Simulation summary

CaSi2 (P63/mmc) was studied in DFT-r2SCAN, where its rigidity modulus equals 18 GPa and its Young's modulus equals 50 GPa.
Within r²SCAN+rVV10, VAlHg4Rb8Si2Te16 (P-42m) is found to have a rigidity modulus of 12 GPa and a Young's modulus of 29 GPa.
Within r²SCAN+rVV10, ordered Hg0.25Zn0.75Se (P-43m) is found to have a rigidity modulus of 23 GPa and a Young's modulus of 62 GPa.
SnCaK2Se4 (I-42m) was studied in r²SCAN+rVV10, where its rigidity modulus equals 10 GPa and its Young's modulus equals 25 GPa.
Y4Ga2O9 (P21/c) was studied in DFT-r2SCAN, where its rigidity modulus equals 63 GPa and its Young's modulus equals 163 GPa.
Within DFT-r2SCAN, half-Heusler BiNiZr is found to have a rigidity modulus of 45 GPa and a Young's modulus of 120 GPa.
Within r²SCAN+U, CuNa3F6 (Ia-3) is found to have a rigidity modulus of 24 GPa and a Young's modulus of 62 GPa.
MgB4 (C2/m) was studied in r²SCAN+rVV10, where its rigidity modulus equals 133 GPa and its Young's modulus equals 315 GPa.
Within r²SCAN+U, Mo3Ba4O10 (I4/mmm) is found to have a rigidity modulus of 58 GPa and a Young's modulus of 152 GPa.
Within DFT-PBEsol, Ba2Y2C5N10 (C2/m) is found to have a rigidity modulus of 22 GPa and a Young's modulus of 58 GPa.
Ti36N43 (R3) was studied in DFT-r2SCAN, where its rigidity modulus equals 164 GPa and its Young's modulus equals 399 GPa.
Within DFT-r2SCAN, ZnAu2LaBa (Pmmn) is found to have a rigidity modulus of 10 GPa and a Young's modulus of 29 GPa.
Pb2RaTeSe2 (P-3m1) was studied in DFT-r2SCAN, where its rigidity modulus equals 23 GPa and its Young's modulus equals 58 GPa.
Within DFT-r2SCAN, BaMg2O3 (Immm) is found to have a rigidity modulus of 68 GPa and a Young's modulus of 171 GPa.
Bi2Ca5SrBaSiO6 (Cm) was studied in DFT-r2SCAN, where its rigidity modulus equals 35 GPa and its Young's modulus equals 86 GPa.
SrMnO3 (Pm-3m) was studied in r²SCAN+U, where its rigidity modulus equals 129 GPa and its Young's modulus equals 314 GPa.
Within r²SCAN+rVV10, SnBeN2 (Pna21) is found to have a rigidity modulus of 104 GPa and a Young's modulus of 259 GPa.
ZrNb2C2 (R-3m) was studied in DFT-r2SCAN, where its rigidity modulus equals 133 GPa and its Young's modulus equals 333 GPa.
Within DFT-r2SCAN, Ca5Ge3H (I4/mcm) is found to have a rigidity modulus of 33 GPa and a Young's modulus of 80 GPa.
WYbO4 (Pbcn) was studied in DFT-r2SCAN, where its rigidity modulus equals 44 GPa and its Young's modulus equals 117 GPa.
Within DFT-PBEsol, AlNiCu2 (I4/mmm) is found to have a rigidity modulus of 56 GPa and a Young's modulus of 151 GPa.
Within r²SCAN+U, Ti15AlO32 (Cm) is found to have a rigidity modulus of 63 GPa and a Young's modulus of 170 GPa.
Within r²SCAN+rVV10, Ac5BaSb2Te4 (P4/mmm) is found to have a rigidity modulus of 27 GPa and a Young's modulus of 68 GPa.
Rh4CoNiO8 (F-43m) was studied in DFT-r2SCAN, where its rigidity modulus equals 53 GPa and its Young's modulus equals 147 GPa.